Calculated properties

adsorbate-free Ir(111), C atom (in CH3; bonded to 3 H, and to Ir of the surface) of reacted AlHMe2 (split into CH3Al (on Ir), H (on Ir) and CH3 (on Ir)), surface coverage 0.98 nm⁻² by r2SCAN ΔSCF on r2SCAN+rVV10 geometries (remark: its lab check passed, but had no case like this; other products may be lower) → E_B(C 1s) (E_F = 0, calibrated to one experimental line) 282.69 eV
bare a-InGaZnO4 surface, C atom (bonded to 3 H and Pt; one of 3 alike) of intact adsorbed Pt(MeCp)Me3, surface coverage 0.86 nm⁻² by HSE06 ΔSCF on r2SCAN+rVV10 geometries (remark: its lab check passed, but had no case like this; one small patch, and a learned potential made the glass) → carbon 1s ionisation energy referred to the adsorbate-free surface's vacuum level after calibration against a single measured line 290.07 eV
the gas-phase dissociative electron attachment e⁻ + BiI2 → BiI⁻ + I by ωB97M-V//ωB97X-D3(BJ) (remark: not checked against measurements; a ground state's spin is unsure) → thermochemical onset at 0 K -0.22 eV
BH2 adsorbed on Rh(111) precovered with 1.3 acac per nm², 1.57 nm² cell, acac: acetylacetonate by rev-vdW-DF2 (remark: this method missed its lab check on clean surfaces; a bond is so stretched that an adsorbate may be little more than its pieces) → formation energy relative to BH3(g) and H2(g) -2.30 eV
N_O in a-Ga2O3, at an O site with original Ga–O bond lengths of 1.84, 1.84 and 1.91 Å by DD-PBE0 (remark: a learned potential made the glass; not checked against measurements, and a related check on crystals missed; a single hole may be bound too weakly; one site in one model; may include the glass's own relaxation) → donor ionization energy (+1/0) 3.03 eV, (0/-1) charge transition level below the CBM 2.10 eV, (+1/0) charge transition level above the VBM 1.90 eV, acceptor ionization energy (0/-1) 2.82 eV
Pca2_1 ZrO2:Ce (6.25% of cation sites) with the dopants placed in successive adjacent cation planes perpendicular to the polar phase's c axis, zero stress, Zr30Ce2O64 supercell, single domain, axis 1 ∥ long axis, axis 3 ∥ P (fluorite reference) by DFT (PBEsol) (remark: not checked against measurements) → stiffness matrix element C44 79 GPa, stiffness matrix element C55 78 GPa, stiffness matrix element C66 114 GPa
oxygen-deficient Ga-doped rutile TiO2 (2 Ti-site Ga and 1 O vacancy in 16 f.u.), lowest-energy configuration found, relaxed at zero stress, space group Cm, ideal rutile axes a ≤ b, single domain, clamped, 0 K by DFT (PBEsol) (remark: the same calculation in r2SCAN+rVV10 missed its lab check; functionals disagree on how polar it is; the cell is polar, so this may be a frozen ferroelectric's response; undoped rutile TiO2 comes out much too soft) → average static dielectric constant 183, static dielectric constant along a 155, static ε_r along b 155, static dielectric tensor component ε_cc 241
Al adatom on ScAl(100) (CsCl prototype, Al-terminated), most stable termination, unreconstructed by RPBE + transition-state theory with r2SCAN vibrations (remark: the same calculation in r2SCAN missed its lab check on pure metals' adatoms) → log10 D of the defect itself, not weighted by its concentration, in cm²/s at 300 °C -4.5, common logarithm of the surface mass-transport product δD (cm³/s) in stoichiometric material at 100 °C -24.3, common logarithm of the surface mass-transport product δD (cm³/s) in stoichiometric material at 300 °C -18.7, common logarithm of the surface mass-transport product δD (cm³/s) in stoichiometric material at 400 °C -17.2